Calculated properties

[r2SCAN] Ga5FeSc (P4/mmm): ω_p = 3.15 eV, Fermi velocity v_F (rms) = 4.92 ×10⁵ m/s, λ × ρ_0 = 25.7 ×10⁻¹⁶ Ω m², ω_p,min = 2.96 eV, ħω_p (max) = 3.49 eV, ρλ product along the best axis = 20.1 ×10⁻¹⁶ Ω m²